Computed values

PBEsol on HSE06 geometries gives Au on Si's site next to Sb on Si's site in diamond cubic Si (Fd-3m) (charge -1, spin 1/2, about Cs symmetry, nucleus: Si with 3 Si at 2.32 to 2.33 Å and 1 Au at 2.35 Å, 2.35 Å from the atom with the most spin) (remark: rough, as it's sensitive to the k-mesh; the isotropic part lacks core polarization) an isotropic ²⁹Si hyperfine coupling a of 9.69 MHz and an axial ²⁹Si hyperfine coupling b (A∥ = a + 2b) of 0.04 MHz.
DD-PBE0 on HSE06 geometries gives a vanadium-for-Si substitution neighboring a F-for-C substitution in 4H-silicon carbide (4H polytype, charge +3, spin 1/2, on the quasi-cubic site of C and the quasi-cubic site of Si, about C1 symmetry, nucleus: Si with 4 C at 1.85 to 1.94 Å and 1 V at 2.62 Å, 2.62 Å from the atom with the most spin) (remark: the isotropic part lacks core polarization) an isotropic ²⁹Si hyperfine coupling a of -34.2 MHz and an axial ²⁹Si hyperfine coupling b (A∥ = a + 2b) of -1.13 MHz.
DD-PBE0 on HSE06 geometries predicts that a Sc(Si) center in sinoite (disilicon dinitride oxide) (charge 0, spin 1/2, about C1 symmetry, nucleus: Si with 1 O at 1.62 Å and 3 N at 1.71 to 1.75 Å, 1.75 Å from the atom with the most spin) (remark: the isotropic part lacks core polarization) has an isotropic ²⁹Si hyperfine coupling a of 28.4 MHz and an axial ²⁹Si hyperfine coupling b (A∥ = a + 2b) of 0.17 MHz.
PBEsol on HSE06 geometries predicts that a Cu(i)-Sn(Si) pair in α-quartz silica (charge 0, spin 1/2, about C1 symmetry, nucleus: Si with 4 O at 1.59 to 1.62 Å, 3.21 Å from the atom with the most spin) (remark: this charge is never the stable one; the isotropic part lacks core polarization) has an isotropic ²⁹Si hyperfine coupling a of -5.84 MHz and an axial ²⁹Si hyperfine coupling b (A∥ = a + 2b) of -1.27 MHz.
PBEsol on HSE06 geometries predicts that a Si(Ga)-Fe(Ga) pair in wurtzite gallium nitride (No. 186) (charge +1, spin 5/2, about C1 symmetry, nucleus: Si with 4 N at 1.77 to 1.79 Å, part of the defect, 3.18 Å from the atom with the most spin) (remark: the isotropic part lacks core polarization) has an isotropic ²⁹Si hyperfine coupling a of -2.91 MHz and an axial ²⁹Si hyperfine coupling b (A∥ = a + 2b) of -0.46 MHz.
PBEsol on HSE06 geometries predicts that a Re(Si) center in beta-silicon nitride (No. 176) (charge +1, spin 1, about Cs symmetry, nucleus: Si with 4 N at 1.72 to 1.74 Å, 3.09 Å from the atom with the most spin, mean of 2 alike) (remark: the isotropic part lacks core polarization) has an isotropic ²⁹Si hyperfine coupling a of -13.7 MHz and an axial ²⁹Si hyperfine coupling b (A∥ = a + 2b) of -0.87 MHz.
PBEsol on HSE06 geometries gives a Hg(Si) center in zinc blende Si0.5Ge0.5 (an ordered alloy, charge +1, spin 3/2, about Td symmetry, nucleus: Si with 4 Ge at 2.38 to 2.40 Å, 3.96 Å from the atom with the most spin, mean of 12 alike) (remark: the ground state is unsure; probably depends on the cell's size; sensitive to the k-mesh; the isotropic part lacks core polarization) an isotropic ²⁹Si hyperfine coupling a of -0.60 MHz and an axial ²⁹Si hyperfine coupling b (A∥ = a + 2b) of -0.97 MHz.
HSE06 predicts that a Sb(Hf) center in hafnon (hafnium silicate) (charge 0, spin 1/2, about D2d symmetry, nucleus: Si with 4 O at 1.62 Å, 3.01 Å from the atom with the most spin, mean of 2 alike) (remark: this charge is never the stable one; the isotropic part lacks core polarization) has an isotropic ²⁹Si hyperfine coupling a of 4.09 MHz and an axial ²⁹Si hyperfine coupling b (A∥ = a + 2b) of -0.64 MHz.
DD-PBE0 on HSE06 geometries predicts that Si on B's site next to a vacancy of B in h-BN (P63/mmc) (at the measured lattice, charge -3, spin 1/2, about C1 symmetry, nucleus: Si with 3 N at 1.69 to 1.80 Å, part of the defect and with the most spin) (remark: the isotropic part lacks core polarization) has an isotropic ²⁹Si hyperfine coupling a of -727 MHz and an axial ²⁹Si hyperfine coupling b (A∥ = a + 2b) of -59.0 MHz.
r2SCAN on HSE06 geometries gives Al on Si's site in ZrSiO4 (I41/amd) (charge 0, spin 1/2, about Cs symmetry, nucleus: Si with 4 O at 1.62 to 1.64 Å, 3.98 Å from the atom with the most spin) (remark: a lower, rearranged state exists; the isotropic part lacks core polarization) an isotropic ²⁹Si hyperfine coupling a of 1.10 MHz and an axial ²⁹Si hyperfine coupling b (A∥ = a + 2b) of -0.17 MHz.